1. AsBrTe [#12]: rev-vdW-DF2 formation energy -0.3 eV per atom
2. Cd3Hg2S8Zn3 [#156]: r²SCAN calculated band gap 1.0 eV
3. La2Mg5Si3 [#99]: GGA-PBEsol formation energy -0.4 eV per atom
4. IrO4W [#65], -0.5% equibiaxial strain in (100): LAK calculated band gap 0.0 eV
5. C4Hf3Sn [#6]: PET-OMat-S (machine-learned potential) (remark: without LO-TO splitting) highest zone-center phonon 1018 cm⁻¹
6. P3SSc4 [#65], +0.8% equibiaxial strain in (100): r²SCAN density of states within about 0.2 eV of the Fermi level 0.216 states/eV per atom, energy relative to the unstrained cell 1.653 meV/atom, mean in-plane stress, positive in tension 1.736 GPa
7. Al4CoPtRh2 [#166], -1% equibiaxial strain in (0001): HSE (remark: doubtful) energy relative to the unstrained cell 3.202 meV/atom, mean in-plane stress, positive in tension -3.975 GPa
8. CGaNbZr [#156], P3m1 ordering, 33% unlike pairs: r²SCAN density of states within about 0.4 eV of the Fermi level 0.332 states/eV per atom, energy relative to the P-6m2 order with 33% unlike pairs -1.742 meV/atom